r2SCAN+rVV10//rev-vdW-DF2 gives the reaction CH3* + O* → CH2* + OH* on Ru(0001) (remark: not checked against measurements) an energy change of the surface reaction, each species adsorbed on its own of 0.57 eV.
RPBE//rev-vdW-DF2 predicts that the conversion of adsorbed (CH₃)₃CNH₂ and adsorbed oxygen into adsorbed (CH₃)₃CNH and adsorbed OH on Mo(110) (remark: not checked against measurements) has an energy change of the surface reaction, each species adsorbed on its own of 0.53 eV.